DFT results

When the (001) surface of V6Mo5Al (Immm) is calculated with r2SCAN, the surface energy is 2.65 J/m2.
We ran r2SCAN on a (001)-oriented surface of TiWN₂ (P4/mmm) (remark: perhaps lowered by a distortion) and found that its surface energy is 1.11 J/m2.
We ran r2SCAN on the (010) surface of Rb4As2S5 (Cm) and found that its surface energy is 0.28 J/m2.
We ran r2SCAN on a (100)-oriented surface of Sr₅Sb₂O₂ (Ima2) and found that its surface energy is 0.53 J/m2.
We ran r2SCAN on a (110)-oriented surface of In₂AlN₃ (Cmc2₁) and found that its surface energy is 1.77 J/m2.
When a (101̄3)-oriented surface of Mg₂Ga (P6̄2c) is calculated with r2SCAN, the surface energy is 0.78 J/m2.
When a (112)-oriented surface of YVFe₁₁ (Imm2) is calculated with r2SCAN, the surface energy is 2.28 J/m2.
When the (101) surface of PbVO3 (P4mm) is calculated with r2SCAN (remark: may be polar), the surface energy is 0.70 J/m2.
We ran r2SCAN on a (101̄0)-oriented surface of CaBeO₂ (P3₁21) and found that its surface energy is 1.45 J/m2.
When a (111)-oriented surface of Zr₃SnO₈ (P4̄3m) is calculated with r2SCAN, the surface energy is 1.29 J/m2.
When a (101)-oriented surface of AgMg₂AlSe₄ (I4̄2m) is calculated with r2SCAN, the surface energy is 0.53 J/m2.
We ran r2SCAN on a (101)-oriented surface of platinum manganese (MnPt) (P4/mmm) and found that its surface energy is 1.76 J/m2.
When a (150)-oriented surface of Hf₃ZnO (Cmcm) is calculated with r2SCAN, the surface energy is 1.83 J/m2.
When a (103)-oriented surface of La₄Zn₂O (I4/mmm) is calculated with r2SCAN, the surface energy is 0.90 J/m2.
When a (011̄5)-oriented surface of Mn₆Co₆Ga₃Ge (R3̄m) is calculated with r2SCAN, the surface energy is 2.02 J/m2.
We ran r2SCAN on a (102)-oriented surface of Ba₂AgInO₄ (P4/mmm) and found that its surface energy is 0.87 J/m2.
When the (01-1) surface of Li3MoO4 (P-1) is calculated with r2SCAN, the surface energy is 0.79 J/m2.
When a (152)-oriented surface of CdIn₄Sb₄S (Imm2) is calculated with r2SCAN, the surface energy is 0.42 J/m2.
When a (103)-oriented surface of Cs₃Te₂₂ (I4/m) is calculated with r2SCAN (remark: perhaps lowered by a distortion), the surface energy is 0.13 J/m2.
When a (211)-oriented surface of MnCu₄Sn (F4̄3m) is calculated with r2SCAN, the surface energy is 1.45 J/m2.
When a (001)-oriented surface of NdPt₂In₇ (I4/mmm) is calculated with r2SCAN+rVV10, the surface energy is 1.13 J/m2.
We ran r2SCAN on a (100)-oriented surface of Rb₆MgBr₈ (Fm3̄m) and found that its surface energy is 0.11 J/m2.
When the (01-11) surface of α-quartz SiO2 (P3221) is calculated with r2SCAN, the surface energy is 1.26 J/m2. In the lab, SiO2 (quartz, P3121) shows a mean surface energy of 0.78 J/m² (powder).
We ran r2SCAN on a (100)-oriented surface of VMnGa₅ (Cmmm) and found that its surface energy is 1.17 J/m2.